Formula & Case & Theory & Distance from H to N (the nearest N) [Å] & Distance from H to In (the 2 nearest In) [Å] & Distance from H to In (the 3rd nearest In) [Å] & Distance from H to N (the 2nd to 3rd nearest N) [Å] \\
\hline
w-InN & H interstitial, defect charge of +1 & r²SCAN & 1.03 & 2.27 & 2.29 & 2.63 \\